DFT results

| Compound | Symmetry | Method | Result |
|---|---|---|---|
| magnesium manganese oxide Mg₄Mn₉O₁₃ | R3m | r²SCAN+U | occupation n_3d per Mn atom 5.2; centre of gravity of the occupied Mn 3d states with respect to the top of the valence band -2.56 eV; occupation n_2p per O atom 5.3; centre of gravity of the occupied O 2p states with respect to the top of the valence band -3.69 eV |
| intermetallic Cu₅Zn₄Ga | P4/mmm | r2SCAN | occupation n_3d per Cu atom 9.8; DOS-weighted average of E − EF over occupied Cu 3d states -3.57 eV; occupation n_3d per Zn atom 10; DOS-weighted average of E − EF over occupied Zn 3d states -7.78 eV; occupation n_4s per Ga atom 1.3; DOS-weighted average of E − EF over occupied Ga 4s states -7.34 eV |
| strontium palladium gallium silicide SrPdGa₂Si | Imm2 | r2SCAN | occupation n_3p per Si atom 3.1; DOS-weighted average of E − EF over occupied Si 3p states -3.15 eV |
| copper manganese vanadium oxide CuMnV₄O₁₂ | C2 | r²SCAN+U | occupation n_2p per O atom 4.8; centre of gravity of the occupied O 2p states with respect to the top of the valence band -3.91 eV |
| L21 Co₂TiGe | - | r2SCAN | occupation n_4p per Ge atom 3.3; DOS-weighted average of E − EF over occupied Ge 4p states -4.54 eV |
| RbAg(HF₂)₂ | I222 | r2SCAN | occupation n_2p per F atom 5.7; centre of gravity of the occupied F 2p states with respect to the top of the valence band -3.53 eV |
| intermetallic Sc₃HfAl₈ | R3m | r2SCAN | occupation n_3d per Sc atom 1.9; DOS-weighted average of E − EF over occupied Sc 3d states -1.47 eV; occupation n_5d per Hf atom 3.2; DOS-weighted average of E − EF over occupied Hf 5d states -1.76 eV; occupation n_3p per Al atom 2.4; DOS-weighted average of E − EF over occupied Al 3p states -3.54 eV |
| La₄AuAsS₂ | P2/m | r²SCAN+rVV10 | occupation n_5d per La atom 2.1; DOS-weighted average of E − EF over occupied La 5d states -2.69 eV; occupation n_4f per La atom 0.2; DOS-weighted average of E − EF over occupied La 4f states -2.66 eV; occupation n_5d per Au atom 9.5; DOS-weighted average of E − EF over occupied Au 5d states -5.21 eV |